Calculated properties

r2SCAN+rVV10 gives a single Au adatom on Ru(0001) with both in-plane lattice constants reduced by 1.5% a shortest interatomic distance to Ru at the equilibrium adsorption site (lowest in energy) of 2.68 Å, an adatom height at the lowest-energy site, relative to the outermost atom of the clean surface of 2.18 Å, a QTAIM (Bader) charge at the minimum-energy site of -0.25 e and an absolute Hirshfeld spin moment of the adatom at its most stable site of 0.00 Bohr magnetons.

rev-vdW-DF2 gives a single Hf adatom on clean RuAl(110) a shortest distance to an Ru atom at the transition state of the lowest-barrier hop of 2.30 Å, a height above the topmost atom of the clean surface at the saddle point of the lowest-barrier hop of 1.91 Å, an atoms-in-molecules (AIM) charge at the saddle point of the minimum-barrier hop of 0.73 e and an absolute Hirshfeld spin moment of the adatom at the saddle point of the easiest hop of 0.00 Bohr magnetons.